Calculated properties

With DFT (r2SCAN), we obtain for Au₂GeSb (R-3m, #166) a dNN(Au–Ge) of 2.68 angstrom and a dNN(Au–Sb) of 2.86 angstrom.
Calculations on Y2Pt (C2/m) with DFT (r2SCAN) yield a dNN(Y–Pt) of 2.86 angstrom.